Simulation summary

We ran AM05 on Te_As in Nb4AsP3 [Pmm2] (substituted fraction x = 1/4) and found that its DOS within ~0.4 eV of E_F is 0.288 states/eV per atom.
We ran GGA-PBE on B_P (site 1 of 2) in dimanganese phosphide [P-62m] (substituted fraction x = 1/9) and found that its DOS within ~0.4 eV of E_F is 0.827 states/eV per atom, its spin polarization ratio near the Fermi energy is 24.57 %, its net spin magnetisation per cell is 28.84 μB and its maximum atom-resolved spin moment is 2.526 μB.
When Ag substituting for Li in LiPdAl2 [Fm-3m] (1 in 8) is calculated with GGA-PBEsol, the DOS within ~0.4 eV of E_F is 0.214 states/eV per atom.
When TiZrVN3 [P3m1] is calculated with GGA-PBEsol, the DOS within ~0.4 eV of E_F is 0.518 states/eV per atom.
We ran rVV10 on Cl_S (site 1 of 3) in Sn2NbS6 [P-3m1] (substituted fraction x = 1/24) and found that its DOS within ~0.4 eV of E_F is 0.363 states/eV per atom.
We ran GGA-PBE on neutral N_i in SrBa3 [P6_3/mmc] (supercell of 24 atoms) and found that its DOS within ~0.4 eV of E_F is 1.209 states/eV per atom.
When Ti3Hf2CN4 [R-3m] is calculated with r2SCAN+D3(BJ), the DOS within ~0.4 eV of E_F is 0.359 states/eV per atom.
We ran GGA-PBEsol on neutral Au_In in InAuSe2 [R3m] (supercell of 28 atoms) and found that its DOS within ~0.4 eV of E_F is 0.193 states/eV per atom.
We ran GGA-PBEsol on Zn_Al in BiAl2Ni12Sb [Fmm2] (substituted fraction x = 1/4) and found that its DOS within ~0.4 eV of E_F is 0.838 states/eV per atom.
When TiWHf2C4 [C2/m] is calculated with r²SCAN, the DOS within ~0.4 eV of E_F is 0.285 states/eV per atom.
We ran GGA-PBE on AlGaNP [Pmm2] (remark: doubtful) and found that its DOS within ~0.4 eV of E_F is 0.045 states/eV per atom.
When neutral V_Pt (site 2 of 3) in Pt7Ir [Cmmm] (supercell of 32 atoms) is calculated with GGA-PBEsol, the DOS within ~0.4 eV of E_F is 1.442 states/eV per atom.
When Mo8V2Ge3Si3 [C2] is calculated with r²SCAN, the DOS within ~0.4 eV of E_F is 0.590 states/eV per atom.
When Ti5TaAl2C4 [P3m1] is calculated with RPBE, the DOS within ~0.4 eV of E_F is 0.336 states/eV per atom.
When GaAuTe2 [P3m1] is calculated with DFT-LDA, the DOS within ~0.4 eV of E_F is 0.335 states/eV per atom.
When neutral V_Rh in RhRu3 [P-6m2] (supercell of 36 atoms) is calculated with GGA-PBE, the DOS within ~0.4 eV of E_F is 0.986 states/eV per atom.